First-principles data

ZrTiSi2 [Pmn21] | r2SCAN | bulk modulus 151 GPa
monoclinic SbI [No. 12] | r2SCAN+rVV10 | volume 38.5 Å³ per atom
hexagonal HfTi3 [No. 191] | the RPA on formation and cohesion (on r2SCAN's orbitals) | cohesive energy by the RPA 5.01 eV per atom
(0001)-oriented hexagonal Zr2N2Se surface [No. 194] | r2SCAN | surface energy 1.02 J/m²
(130)-oriented orthorhombic CaPtIn2 surface [No. 63] | r2SCAN | surface energy 0.87 J/m²
monoclinic C6H5OF [No. 4] | HSE06+D3 | volume 9.6 Å³ per atom
tetragonal Ca5Si3F [No. 140] | r2SCAN | density 2.36 g/cm³ | energy above competing phases 6 meV/atom | cohesive energy 3.99 eV/atom | states at Fermi level 0.34 per eV per atom
tetragonal BiCuOSe [No. 129] | r2SCAN | volume 17.3 Å³ per atom
cubic YPd2In [No. 225] | r2SCAN+rVV10 | bulk modulus 119 GPa
orthorhombic BaCuTe2O7 [No. 40] | r2SCAN+DMFT at 600 K | magnetic ions' share of the states at the poorer edge of the gap by DMFT, taken as 0 if there is no gap or a wide band sets it 6 %
hexagonal Al(IO3)3 [No. 173] | r2SCAN | density 4.95 g/cm³ | energy above competing phases -48 meV/atom | cohesive energy 3.40 eV/atom
tetragonal Sc4TiCo5 [No. 123] | r2SCAN | density 5.78 g/cm³ | energy above competing phases 6 meV/atom | cohesive energy 4.76 eV/atom | states at Fermi level 0.35 per eV per atom
hexagonal Mn2V3O8 [No. 173] | HSE06 | volume 11.1 Å³ per atom
tetragonal TiPd2Al3 [No. 123] | r2SCAN | calculated band gap 0.00 eV
Co10RuB3 [Fm-3m] | r2SCAN | bulk modulus 238 GPa
monoclinic P4O7Se [No. 14] | HSE06+D3 | volume 15.9 Å³ per atom
orthorhombic BiInTe [No. 62] | r2SCAN+rVV10 | calculated band gap 0.76 eV
cubic CaPb7 [No. 225] | r2SCAN | net magnetic moment 0.00 μB per atom
V3Se4 [C2/m] | r2SCAN | density 5.73 g/cm³ | energy above competing phases -31 meV/atom | cohesive energy 4.49 eV/atom | states at Fermi level 0.10 per eV per atom
KSbO3 [R-3] | r2SCAN | density 4.50 g/cm³ | energy above competing phases 6 meV/atom | cohesive energy 4.16 eV/atom
tetragonal Al2SbP [No. 122] | HSE06 | calculated least direct gap 1.80 eV | calculated band gap with spin-orbit coupling 1.70 eV
tetragonal ScMgMo [No. 129] | r2SCAN | formation energy -0.03 eV per atom
SrAlSiH [P3m1] | r2SCAN | density 3.12 g/cm³ | energy above competing phases -54 meV/atom | cohesive energy 3.62 eV/atom
monoclinic PbY2F8 [No. 12] | r2SCAN | volume 13.4 Å³ per atom
Ca7CuPt2O12 [C2] | HSE06 | calculated band gap 3.18 eV
Ca4P6O19 [P-1] | r2SCAN | volume 12.9 Å³ per atom
Na8As2Se [C2/m], (201) surface | r2SCAN+rVV10 | ionization potential 2.67 eV
Li2SbS3 [P-1] | HSE06 | calculated least direct gap 2.65 eV | calculated band gap with spin-orbit coupling 2.58 eV
BaPdGe3 [I4mm] | r2SCAN | volume 21.8 Å³ per atom
Rb2KMg3H9 [R-3m] | r2SCAN | mean energy to give off all its H2 1.15 eV per molecule | mass that it can give off as H2 3.11 %
orthorhombic Ni2SiP [No. 26] | r2SCAN | net magnetic moment 0.00 μB per atom
high-temperature hexagonal BaAl2O4 | HSE06 | calculated least direct gap 5.81 eV [experiment: BaAl2O4 (P63): band gap = 5.8 eV (approximate)]